crystal & symmetry & case & method & result \\
\hline
Cs3RbRhO4 & Cm & +3.6% shear strain between [010] and [100] & DFT (r2SCAN) & average nearest-neighbour interatomic distance 2.357 Å; shortest Rh–neighbor distance in the first coordination shell 1.915 Å; maximum first-shell Rh–neighbour separation r_max 1.922 Å \\
Y4PAsSb2 & P2/m & on the lattice of Sc4PAsSb2 & DFT (r2SCAN) & average nearest-neighbour interatomic distance 2.775 Å; average Y-site bond length (6 nearest neighbors) 2.824 Å \\
MnNi₃ & P6₃/mmc & - & DFT-PBEsol & average nearest-neighbour interatomic distance 2.451 Å; a 4.954 Å; c-axis lattice parameter 4.044 Å; average Ni-site bond length (12 nearest neighbors) 2.475 Å \\
LuPt₂Al₂ & P4/nmm & +2% uniaxial strain along [110], other dimensions held & DFT (r2SCAN) & average nearest-neighbour interatomic distance 2.602 Å; shortest Al–neighbor distance in the first coordination shell 2.434 Å; maximum first-shell Al–neighbour separation r_max 2.542 Å \\